PBEsol run on GaIn4BAs6 (space group Pm) (remark: doubtful: the cell and its end members may not have kept one structure) finished: energy of mixing ΔE_mix (reference states: In5BAs6 and Ga5BAs6, both in space group Pm) = 11.00 meV atom⁻¹